Calculated properties

1. CmPd3 (Pm-3m): r²SCAN unscreened Drude ħω_p 4.60 eV, lowest bulk plasmon energy 1.01 eV, width of the transparency window above the plasmon 0.00 eV, solar absorptance at zero transmittance 54 %, daylight transmittance of a 10 nm film 32 %, interband ε_2 averaged over 800–2500 nm 4.7
2. Y6As5F (C2/m): r²SCAN unscreened Drude ħω_p 3.41 eV, lowest bulk plasmon energy 16.01 eV, solar absorptance at zero transmittance 64 %, daylight transmittance of a 10 nm film 49 %, bandwidth of hyperbolic dispersion 0.00 eV, interband ε_2 averaged over 800–2500 nm 5.4
3. W7V (R-3m): r²SCAN unscreened Drude ħω_p 6.50 eV, lowest bulk plasmon energy 10.44 eV, plasmonic FOM (−Re ε/Im ε) at 633 nm 0.03, solar absorptance at zero transmittance 38 %, daylight transmittance of a 10 nm film 19 %, bandwidth of hyperbolic dispersion 0.00 eV
4. Sn3Tb5Li (P6_3/mcm): r²SCAN unscreened Drude ħω_p 2.57 eV, lowest unscreened intraband plasma energy over electric-field directions 1.75 eV, lowest bulk plasmon energy 13.75 eV, solar absorptance at zero transmittance 52 %, daylight transmittance of a 10 nm film 30 %, bandwidth of hyperbolic dispersion 0.00 eV
5. In2Ag6Mg (P4_2/mnm): r²SCAN unscreened Drude ħω_p 7.16 eV, lowest unscreened intraband plasma energy over electric-field directions 7.05 eV, lowest bulk plasmon energy 8.75 eV, plasmonic FOM (−Re ε/Im ε) at 633 nm 1.1, solar absorptance at zero transmittance 20 %, daylight transmittance of a 10 nm film 26 %
6. Cu5Sr2Si3 (Ibam): r²SCAN unscreened Drude ħω_p 3.44 eV, lowest unscreened intraband plasma energy over electric-field directions 3.21 eV, lowest bulk plasmon energy 13.68 eV, plasmonic FOM (−Re ε/Im ε) at 633 nm 0.63, solar absorptance at zero transmittance 36 %, daylight transmittance of a 10 nm film 39 %
7. Y4GeSb2Se (P2/m): r²SCAN+rVV10 unscreened Drude ħω_p 2.04 eV, lowest unscreened intraband plasma energy over electric-field directions 1.90 eV, lowest bulk plasmon energy 15.56 eV, solar absorptance at zero transmittance 61 %, daylight transmittance of a 10 nm film 39 %, bandwidth of hyperbolic dispersion 0.00 eV
8. Al4GaBa2Ge3 (P-4m2): r²SCAN unscreened Drude ħω_p 5.00 eV, lowest unscreened intraband plasma energy over electric-field directions 1.38 eV, lowest bulk plasmon energy 12.58 eV, solar absorptance at zero transmittance 40 %, daylight transmittance of a 10 nm film 19 %, bandwidth of hyperbolic dispersion 0.23 eV